- Sr7Hf(BO3)6 in R-3, #148, Hf_Sr center, site 3a at 0 0 0: r2SCAN with HSE06 band edges unpaired electrons (charge +2) 0.00, unpaired electrons (charge +1) 1, unpaired electrons (charge 0) 0.00
- Al7BN8 in Cm, #8, Mg_i center: r2SCAN with HSE06 band edges unpaired electrons (charge +2) 0.00, unpaired electrons (charge +1) 1
- SrY2O4 in Pnma, Y vacancy, site 4c at 0.08 0.25 0.39: r2SCAN with HSE06 band edges (remark: further charges may be stable) unpaired electrons (charge +1) 0.00, unpaired electrons (charge -2) 1, unpaired electrons (charge -3) 0.00
- Cd3BeS4 in P-43m, #215, S_i center: r2SCAN with HSE06 band edges unpaired electrons (charge +2) 0.00, unpaired electrons (charge +1) 1, unpaired electrons (charge 0) 0.00, unpaired electrons (charge -2) 0.00
- BaLa2In2O7 in P4_2/mnm, #136, V_La center: r2SCAN with HSE06 band edges unpaired electrons (charge +1) 0.00, unpaired electrons (charge 0) 1, unpaired electrons (charge -1) 0.00, unpaired electrons (charge -2) 1, unpaired electrons (charge -3) 0.00
- LiCa7Ge3H3 in Pnma, #62, V_Ge center, site 4c at 0.39 0.25 0.42: r2SCAN with HSE06 band edges (remark: further charges may be stable) unpaired electrons (charge +3) 1, unpaired electrons (charge +2) 0.00
- SrWO4 in P4/nbm, Li on Sr's site: r2SCAN with HSE06 band edges unpaired electrons (charge +1) 0.00, unpaired electrons (charge 0) 1, unpaired electrons (charge -1) 0.00
- ordered inverse spinel Zn2SnO4 in P4_122, #91, V_Sn center: r2SCAN with HSE06 band edges (remark: further charges may be stable) unpaired electrons (charge -3) 1, unpaired electrons (charge -4) 0.00
- ilmenite-type TiSnO3, Sn_i center: r2SCAN+rVV10 with HSE06 band edges (remark: further charges may be stable) unpaired electrons (charge +2) 0.00, unpaired electrons (charge +1) 1
- bixbyite In2O3 in Ia-3, #206, La_In center, site 24d at 0.28 0 0.25: r2SCAN with HSE06 band edges unpaired electrons (charge +1) 1, unpaired electrons (charge 0) 0.00
- ScGa7N8 in Cm, Sc vacancy: r2SCAN with HSE06 band edges unpaired electrons (charge +3) 0.00, unpaired electrons (charge +1) 0.00, unpaired electrons (charge 0) 3, unpaired electrons (charge -1) 2, unpaired electrons (charge -2) 1, unpaired electrons (charge -3) 0.00
- CdZn7Se8 in F-43m, #216, V_Zn center, site 4b at 0.5 0.5 0.5: r2SCAN with HSE06 band edges unpaired electrons (charge +2) 0.00, unpaired electrons (charge -1) 1, unpaired electrons (charge -2) 0.00
- ZnZrNb2O8 in P2, #3, Li_Zn center: r2SCAN with HSE06 band edges unpaired electrons (charge +2) 1, unpaired electrons (charge +1) 0.00, unpaired electrons (charge 0) 1, unpaired electrons (charge -1) 0.00
- Ba7SrTi8O24 in I4mm, #107, V_Ti center, site 8c at 0.25 0.25 0.88: r2SCAN with HSE06 band edges (remark: By its imaginary polar vibration the perfect crystal would distort at 0 K, and these numbers are for the undistorted form) unpaired electrons (charge +2) 0.00, unpaired electrons (charge +1) 1, unpaired electrons (charge 0) 0.00, unpaired electrons (charge -4) 0.00
- HoTaO4 in C2/c, Ti on Ta's site: r2SCAN with HSE06 band edges unpaired electrons (charge +1) 0.00, unpaired electrons (charge 0) 1, unpaired electrons (charge -1) 0.00, unpaired electrons (charge -2) 1
- monoclinic ZrO2, V_Zr center: r2SCAN with HSE06 band edges (remark: further charges may be stable) unpaired electrons (charge +2) 0.00, unpaired electrons (charge +1) 1, unpaired electrons (charge 0) 0.00, unpaired electrons (charge -4) 0.00
- La6WO12 in R-3, #148, W_i center: r2SCAN with HSE06 band edges (remark: further charges may be stable) unpaired electrons (charge +6) 0.00, unpaired electrons (charge +5) 1, unpaired electrons (charge +4) 0.00, unpaired electrons (charge +3) 1, unpaired electrons (charge +2) 2, unpaired electrons (charge +1) 1
- Li2CaGeO4 in I-42m, Ge on Li's site: r2SCAN with HSE06 band edges unpaired electrons (charge -3) 0.00
- MoO3 in P6_3/m, #176, Sb_Mo center: r2SCAN with HSE06 band edges unpaired electrons (charge +2) 1, unpaired electrons (charge +1) 0.00, unpaired electrons (charge 0) 1, unpaired electrons (charge -1) 0.00
- Rb3Ac2BiS6 in C2/m, Bi vacancy: r2SCAN+rVV10 with HSE06 band edges unpaired electrons (charge +3) 0.00, unpaired electrons (charge +1) 0.00, unpaired electrons (charge -2) 1, unpaired electrons (charge -3) 0.00
- Ca2Sb2O7 in Imma, #74, Co_Sb center, site 4d at 0.25 0.25 0.75: r2SCAN with HSE06 band edges (remark: further charges may be stable) unpaired electrons (charge +1) 3, unpaired electrons (charge 0) 2, unpaired electrons (charge -1) 1, unpaired electrons (charge -2) 0.00
- 1T-PtS2 in P-3m1, #164, F_S center: r2SCAN+rVV10 with HSE06 band edges unpaired electrons (charge +1) 0.00, unpaired electrons (charge 0) 1, unpaired electrons (charge -1) 0.00
- BiTa3O9 in P2_1/m, #11, V_Bi center: r2SCAN with HSE06 band edges (remark: By its imaginary polar vibration the perfect crystal would distort at 0 K, and these numbers are for the undistorted form) unpaired electrons (charge +1) 2, unpaired electrons (charge -3) 0.00
- Lu2Ge2O7 in P-1, #2, V_Lu center, site 2i at 0.23 0.45 0.24: r2SCAN with HSE06 band edges (remark: further charges may be stable) unpaired electrons (charge -3) 0.00